First-principles data

Formula & Theory & Remark & Static relative permittivity ε_r \\
\hline
amorphous Zr78La22 oxide & r2SCAN & a learned potential made the glass & 24.8 \\
amorphous Al0.33Ti0.3Hf0.26Ta0.11O1.89 & r2SCAN & a learned potential made the glass & 17.5 \\
amorphous Si0.53Al0.25P0.22O1.985 & r2SCAN & a learned potential made the glass & 4.30 \\
amorphous In75Ga25 oxide & r2SCAN & a learned potential made the glass & 16.2 \\
amorphous B0.52Si0.22Al0.18La0.08O1.61 & r2SCAN & a learned potential made the glass & 5.35 \\
amorphous Sn0.57Hf0.24Zn0.11Ga0.08O1.85 & r2SCAN & a learned potential made the glass & 16.6 \\
amorphous In56Zn35Sn9 oxide & r2SCAN & a learned potential made the glass & 15.7 \\
amorphous In0.74Hf0.19W0.07O1.7 & r2SCAN & a learned potential made the glass & 17.3 \\
amorphous B0.7Ca0.3O1.35 & r2SCAN & a learned potential made the glass & 7.16 \\
amorphous Ta0.69Zn0.31O2.035 & r2SCAN & a learned potential made the glass & 17.5 \\
amorphous In0.54Sn0.26Zn0.2Ox & r2SCAN & a learned potential made the glass & 15.6 \\
amorphous Ta0.62Ba0.3Sr0.08O1.93 & r2SCAN & a learned potential made the glass & 15.5 \\
amorphous Ti0.44Al0.37Ta0.19O1.91 & r2SCAN & a learned potential made the glass & 17.9 \\
amorphous Si24Ge16S44Se16 & r2SCAN & a learned potential made the glass & 9.00 \\
amorphous hafnium yttrium oxynitride (Y/(Hf+Y) = 0.47, N/(N+O) = 0.1) & r2SCAN & a learned potential made the glass & 20.3 \\
glassy (TiO2)0.575(SiO2)0.276(La2O3)0.075(Nb2O5)0.075 & r2SCAN & a learned potential made the glass & 19.1 \\
amorphous Hf46Al44Ta10 oxide & r2SCAN & a learned potential made the glass & 13.9 \\
amorphous Si50Al25P25 oxide & r2SCAN & a learned potential made the glass & 4.51 \\
amorphous lanthanum aluminum oxynitride (Al/(La+Al) = 0.34, N/(N+O) = 0.16) & r2SCAN & a learned potential made the glass & 21.4 \\
amorphous Hf0.6Ta0.24Nb0.16O2.2 & r2SCAN & a learned potential made the glass & 20.6 \\
amorphous Sn0.37In0.31Si0.23Hf0.09O1.845 & r2SCAN & a learned potential made the glass & 12.6 \\
amorphous In0.6Ga0.24Al0.08Zn0.08O1.46 & r2SCAN & a learned potential made the glass & 15.4 \\
amorphous B63Ca37 oxide & r2SCAN & a learned potential made the glass & 7.76 \\
amorphous Hf0.85Ti0.08Ta0.07O2.04 & r2SCAN & a learned potential made the glass & 19.6 \\